First-principles data

HSE12 predicts that Sc substituting for Ti in ZrTi4 (space group C2/m) (1 in 24) has a D(E) averaged from about 0.4 eV below to about 0.4 eV above E<sub>F</sub> of 0.851 states/eV per atom.
DFT (PBEsol) predicts that Sc substituting for Ti in B11 TiAg (space group P4/nmm) (1 in 16) has a D(E) averaged from about 0.4 eV below to about 0.4 eV above E<sub>F</sub> of 0.572 states/eV per atom.
DFT-LDA predicts that an aluminum atom occupying a tin lattice site (Al<sub>Sn</sub>) in SnGe<sub>3</sub> (space group R-3m, #166) (1/8 substitution) has a D(E) averaged from about 0.4 eV below to about 0.4 eV above E<sub>F</sub> of 0.123 states/eV per atom.
OFR2 gives a hafnium atom occupying a calcium lattice site (Hf<sub>Ca</sub>) (next to 3 Ba, 1 Ca and 4 Sr) in Ca<sub>3</sub>Sr<sub>2</sub>Ba<sub>2</sub> (space group R-3m, #166) (1/12 substitution) a D(E) averaged from about 0.4 eV below to about 0.4 eV above E<sub>F</sub> of 1.520 states/eV per atom.
r2SCAN meta-GGA gives Al<sub>6</sub>Cu<sub>3</sub>Ru (space group P3m1, #156) a D(E) averaged from about 0.4 eV below to about 0.4 eV above E<sub>F</sub> of 0.207 states/eV per atom.
DFT (PBEsol) predicts that Se substituting for P (site 2 of 3) in La2Pd3AuP4 (space group C222) (1 in 12) has a D(E) averaged from about 0.4 eV below to about 0.4 eV above E<sub>F</sub> of 0.375 states/eV per atom.
DFT (PBEsol) predicts that a neutral zinc vacancy (V<sub>Zn</sub>) (next to 4 Pd and 4 Zn) in Zn<sub>2</sub>PdTi (space group F-43m, #216) (cell size N<sub>atoms</sub> = 32) has a D(E) averaged from about 0.4 eV below to about 0.4 eV above E<sub>F</sub> of 0.550 states/eV per atom.
HSE06 hybrid DFT gives a calcium atom occupying a lanthanum lattice site (Ca<sub>La</sub>) in double perovskite WFeLaNaO<sub>6</sub> (1/4 substitution) a D(E) averaged from about 0.4 eV below to about 0.4 eV above E<sub>F</sub> of 0.004 states/eV per atom, a net spin magnetisation per cell of 17 Bohr magnetons and a largest atomic spin magnetic moment of 4.151 Bohr magnetons.
vdW-DF-cx gives a neutral bismuth vacancy (V<sub>Bi</sub>) in Bi<sub>4</sub>Rh (space group C2/m, #12) (cell size N<sub>atoms</sub> = 30) a D(E) averaged from about 0.4 eV below to about 0.4 eV above E<sub>F</sub> of 0.550 states/eV per atom.
HSE06 hybrid DFT predicts that a neutral germanium vacancy (V<sub>Ge</sub>) in BaAu<sub>2</sub>GeSn (space group P4/nmm, #129) (cell size N<sub>atoms</sub> = 30) has a D(E) averaged from about 0.4 eV below to about 0.4 eV above E<sub>F</sub> of 0.344 states/eV per atom.
r2SCAN meta-GGA predicts that a neutral titanium vacancy (V<sub>Ti</sub>) (site 1 of 3) in MoTi<sub>3</sub>Si<sub>4</sub> (space group Pm, #6) (cell size N<sub>atoms</sub> = 32) has a D(E) averaged from about 0.4 eV below to about 0.4 eV above E<sub>F</sub> of 0.497 states/eV per atom.
r2SCAN meta-GGA gives magnesium substituting for indium (MgIn) (12-fold site) in DyCoIn5 (space group No. 123) (1 out of 20) a D(E) averaged from about 0.4 eV below to about 0.4 eV above E<sub>F</sub> of 0.676 states/eV per atom, a spin polarization P close to the Fermi level of -41.95 %, a net spin magnetisation per cell of 18.71 Bohr magnetons and a largest atomic spin magnetic moment of 4.709 Bohr magnetons.